{"compound": "Hg2SSe", "space_group": "P3m1, #156", "system": "point defect Bi_{S} (site 1 of 2), 1 in 8", "method": "GGA-PBEsol", "substitution energy [eV]": 1.56}
{"compound": "rock salt titanium(IV) carbide", "space_group": "Fm-3m, #225", "method": "DFT-LDA", "density of states within about 0.2 eV of the Fermi level [states/eV per atom]": 0.155, "mean Fermi velocity [10⁵ m/s]": 5.480}